DFT results

We ran rev-vdW-DF2 on SiH adsorbed on Si-terminated MnP-type RhSi(011) (axes b < a < c) and found that its net Bader charge on the adsorbate is 0.41 e, its work function change on adsorption (one adsorbate per 1.58 nm²) is -0.10 eV and its highest harmonic wavenumber of the adsorbate is 2069 cm-1. We ran rev-vdW-DF2 on CCHC adsorbed on Rh(111) already carrying 7.9 O adatoms per square nanometre (in-plane cell area 1.01 nm²) (remark: the layer rearranges into a higher form than its reference, and a lower one may exist; the search may have missed a lower arrangement of the layer) and found that its net Bader charge on the adsorbate is -0.47 e, its work function change on adsorption is -0.45 eV and its highest harmonic wavenumber of the adsorbate is 3054 cm-1.